DFT results

Y-124 (Y-124)
functional: DFT-r2SCAN
magnetic moment: 0.00 μ_B/atom

tetragonal Cd2CuHf (I4/mmm)
functional: DFT-r2SCAN
magnetic moment: 0.00 μ_B/atom

tetragonal Al2SZr4 (I-42d)
functional: DFT-r2SCAN
magnetic moment: 0.00 μ_B/atom

monoclinic F3In2 (C2/m)
functional: r²SCAN+rVV10
magnetic moment: 0.00 μ_B/atom

trigonal Cr2Ga4O9 (P-3c1)
functional: r²SCAN+U
magnetic moment: 0.00 μ_B/atom

tetragonal S2Sc4Zn (I4/mmm)
functional: DFT-r2SCAN
magnetic moment: 0.00 μ_B/atom

Sc4As3S (Pm-3m)
functional: DFT-r2SCAN
magnetic moment: 0.00 μ_B/atom

double perovskite CdO6Sr2W (P21/c)
functional: DFT-r2SCAN
magnetic moment: 0.00 μ_B/atom

tetragonal Ni2RhTa (I4/mmm)
functional: r²SCAN+rVV10
magnetic moment: 0.00 μ_B/atom

monoclinic BiO9Ta3 (P21/m)
functional: DFT-r2SCAN
magnetic moment: 0.00 μ_B/atom

Mo3Al2Si4 (C222)
functional: DFT-r2SCAN
magnetic moment: 0.00 μ_B/atom

antiperovskite CCo3Sn
functional: DFT-r2SCAN
magnetic moment: 0.58 μ_B/atom